First-principles data

r2SCAN predicts that Ga3Hf3IrNi2 (P-62m, No. 189) has a ρλ along the worst axis of 68.9 ×10⁻¹⁶ Ω m².
r2SCAN+rVV10 gives La2PZn (Cmcm, No. 63) a ρλ along the worst axis of 120 ×10⁻¹⁶ Ω m² and a spin polarization of the current of -5 %.
r2SCAN gives In3IrPtY3 (P-6, No. 174) a ρλ along the worst axis of 19.6 ×10⁻¹⁶ Ω m².
r2SCAN gives CuPd9Sn2 (P4/mmm, No. 123) a ρλ along the worst axis of 14.2 ×10⁻¹⁶ Ω m².
r2SCAN predicts that Sc5Ga4 (C2/m) has a ρλ along the worst axis of 34.7 ×10⁻¹⁶ Ω m².
r2SCAN predicts that SrPd6Al4 (P-6m2) has a ρλ along the worst axis of 20.5 ×10⁻¹⁶ Ω m².
r2SCAN gives B2InNb3 (P6_3/mmc, No. 194) a ρλ along the worst axis of 38.2 ×10⁻¹⁶ Ω m².
r2SCAN predicts that BaPd2Al (P63/mmc) has a ρλ along the worst axis of 58.3 ×10⁻¹⁶ Ω m².
r2SCAN predicts that RuSiTi (Ima2, No. 46) has a ρλ along the worst axis of 70.2 ×10⁻¹⁶ Ω m².
r2SCAN gives In5La3Pd (P-62m, No. 189) a ρλ along the worst axis of 41.9 ×10⁻¹⁶ Ω m².
r2SCAN gives Y3IrSi2 (Pnma) a ρλ along the worst axis of 98.1 ×10⁻¹⁶ Ω m² and a spin polarization of the current of 30 %.
r2SCAN gives Ge2RhY2 (C2/m, No. 12) a ρλ along the worst axis of 36.2 ×10⁻¹⁶ Ω m².
r2SCAN gives Ti3Ru2Pd (P4/mmm) a ρλ along the worst axis of 11.3 ×10⁻¹⁶ Ω m².
r2SCAN gives FeIr4Rh4 (I4/mmm, No. 139) a ρλ along the worst axis of 8.61 ×10⁻¹⁶ Ω m² and a spin polarization of the current of -6 %.
r2SCAN predicts that Au2Ba2Zn3 (C2/m, No. 12) has a ρλ along the worst axis of 25.3 ×10⁻¹⁶ Ω m².
r2SCAN predicts that Mg3Ni2Cu (Cmmm) has a ρλ along the worst axis of 12.8 ×10⁻¹⁶ Ω m².
r2SCAN predicts that AuLa3Mg3Tl2 (P-62m, No. 189) has a ρλ along the worst axis of 38.2 ×10⁻¹⁶ Ω m².
r2SCAN gives La4Pt2Au5 (P2/m) a ρλ along the worst axis of 21.9 ×10⁻¹⁶ Ω m².
r2SCAN gives Au3LaPd2 (Imm2, No. 44) a ρλ along the worst axis of 50.1 ×10⁻¹⁶ Ω m².
r2SCAN predicts that Ag2Ba5OPt (Cmc2_1, No. 36) has a ρλ along the worst axis of 60.1 ×10⁻¹⁶ Ω m².
r2SCAN predicts that S2SnY3 (Immm, No. 71) has a ρλ along the worst axis of 27.0 ×10⁻¹⁶ Ω m².
r2SCAN gives AuGeSr2 (P4/mmm, No. 123) a ρλ along the worst axis of 27.5 ×10⁻¹⁶ Ω m².
r2SCAN gives MgP3Rh4Sr2 (P-4m2, No. 115) a ρλ along the worst axis of 22.0 ×10⁻¹⁶ Ω m².
r2SCAN gives Ge4Ni2Y3 (C2/m, No. 12) a ρλ along the worst axis of 40.9 ×10⁻¹⁶ Ω m².
r2SCAN gives La5Ru2Sb (I4/mcm) a ρλ along the worst axis of 29.6 ×10⁻¹⁶ Ω m².
r2SCAN+rVV10 predicts that AuSr2Te (Cmcm, No. 63) has a ρλ along the worst axis of 270 ×10⁻¹⁶ Ω m².
r2SCAN gives ScPd2In2 (P-3m1) a ρλ along the worst axis of 22.6 ×10⁻¹⁶ Ω m².
r2SCAN predicts that Sc4CoRh2Au (R-3m) has a ρλ along the worst axis of 25.5 ×10⁻¹⁶ Ω m².
r2SCAN gives Cr2V2W (Cmcm, No. 63) a ρλ along the worst axis of 11.8 ×10⁻¹⁶ Ω m² and a spin polarization of the current of -20 %.
r2SCAN+U predicts that AgNi3O2F6 (P-3m1) has a ρλ along the worst axis of 128 ×10⁻¹⁶ Ω m² and a spin polarization of the current of 100 %.
r2SCAN gives Co3Ir (Cmmm, No. 65) a ρλ along the worst axis of 7.08 ×10⁻¹⁶ Ω m² and a spin polarization of the current of 7 %.
r2SCAN+rVV10 gives Bi2Cu2O4Se2Sr (I4/mmm, No. 139) a ρλ along the worst axis of 254 ×10⁻¹⁶ Ω m².